DFT results

| Formula | Symmetry | System | Theory | Remark | Density of states within about 0.4 eV of the Fermi energy [states/eV per atom] |
|---|---|---|---|---|---|
| PtNiAs4 | P2_1/c | Sn on the As site (next to 1 As, 2 Ni and 1 Pt), 1 in 16 | DFT (r2SCAN) | - | 0.233 |
| CuO | - | Bi substituting for Cu in a sheet, 12.5% Bi | DFT-PBEsol | doubtful | 0.352 |